First-principles data

Ga7P5Sb2 (R3m) (biaxially strained by +0.75% in the (10-10) plane) was studied in PBEsol, where its (10-10) out-of-plane strain equals -0.594 %.
tin disulfide (SnS2) (R-3m) (biaxially strained by +1% in the (10-10) plane) was studied in r²SCAN+D3(BJ), where its (10-10) out-of-plane strain equals -0.339 %.
Within PBEsol, KNdO2 (R-3m) (+1.5% biaxial strain in the (10-10) plane) is found to have a (10-10) out-of-plane strain of -0.773 %.
Ti3MoC3N (R3m) (biaxially strained by -0.75% in the (10-10) plane) was studied in r²SCAN, where its (10-10) out-of-plane strain equals 0.427 %.
Mg2Cu3SbO6 (R-3c) (biaxially strained by -0.8% in the (10-10) plane) was studied in r²SCAN, where its (10-10) out-of-plane strain equals 0.603 %.
Cs2Rb2KCuSb2 (R-3m) (+1% biaxial strain in the (10-10) plane) was studied in HSE06, where its (10-10) out-of-plane strain equals -0.809 %.
Within r²SCAN, W7Co6 (R-3m) (biaxially strained by -2.4% in the (10-10) plane) is found to have a (10-10) out-of-plane strain of 2.139 %.
Ru3Ir2Ni2 (R-3m) (+2% biaxial strain in the (10-10) plane) was studied in r²SCAN, where its (10-10) out-of-plane strain equals -1.228 %.